Formula  System  Functional  Remark  ¹⁷O QCC (C_Q) [MHz]
InGaZnO4 in a low-density amorphous state at 4.75 g/cm³  O atom (bonded to 1 Ga and 2 Zn at 1.84 to 1.94 Å), defect-free, melt-quenched sample 1  r2SCAN with semicore states  such values missed their lab check; a learned potential made the glass  5.15